With HSE06, we obtain for Co3NiSe7S (Cm) (remark: doubtful: it includes the strain energy of another functional's geometry) an energy of mixing from Co3NiSe8 and Co3NiS8 in the C2/m structure of 2.303 meV/atom.